Computed values

r²SCAN+DMFT at 600 K with a fixed double counting gives tetragonal Fe4GeSi4 (P4mm, tetragonal) (double counting: fixed, bands: r2scan, kelvin: 600) a spectral weight on magnetic ions normalised to the total at the poorer edge of the DMFT energy gap, assigned 0 if there is no gap or a broad band sets it of 0.00 %.
r²SCAN+DMFT at 600 K predicts that tetragonal Nb2VO3 (P4mm, tetragonal) (double counting: following, bands: r2scan, kelvin: 600) has a spectral weight on magnetic ions normalised to the total at the poorer edge of the DMFT energy gap, assigned 0 if there is no gap or a broad band sets it of 0.00 %.
r²SCAN+DMFT at 600 K with a fixed double counting predicts that Mn2Ir2Al (I4/mmm) (double counting: fixed, kelvin: 600) has a spectral weight on magnetic ions normalised to the total at the poorer edge of the DMFT energy gap, assigned 0 if there is no gap or a broad band sets it of 0.00 %.
PBEsol+DMFT at 600 K with a fixed double counting predicts that hexagonal MnRu3 (P6_3/mmc, hexagonal) (double counting: fixed, bands: pbesol, kelvin: 600) has a spectral weight on magnetic ions normalised to the total at the poorer edge of the DMFT energy gap, assigned 0 if there is no gap or a broad band sets it of 0.00 %.
PBEsol+DMFT at 600 K with a fixed double counting gives rhombohedral Pd3S2 (R32, rhombohedral) a spectral weight on magnetic ions normalised to the total at the poorer edge of the DMFT energy gap, assigned 0 if there is no gap or a broad band sets it of 0.00 %.
r²SCAN+DMFT at 600 K with U = 5.8 eV and a fixed double counting predicts that cubic Ti3CrN (Pm-3m, cubic) (u: 5.8, double counting: fixed, bands: r2scan, kelvin: 600) has a spectral weight on magnetic ions normalised to the total at the poorer edge of the DMFT energy gap, assigned 0 if there is no gap or a broad band sets it of 0.00 %.
PBEsol+DMFT at 600 K with a fixed double counting predicts that orthorhombic Sr3Ti2VN6 (Pmmn, orthorhombic) (double counting: fixed, bands: pbesol, kelvin: 600) has a spectral weight on magnetic ions normalised to the total at the poorer edge of the DMFT energy gap, assigned 0 if there is no gap or a broad band sets it of 0.00 %.
r²SCAN+DMFT at 600 K predicts that orthorhombic Ti3RuO8 (Immm, orthorhombic) has a spectral weight on magnetic ions normalised to the total at the poorer edge of the DMFT energy gap, assigned 0 if there is no gap or a broad band sets it of 75 % and a DMFT quasiparticle weight Z of 0.00.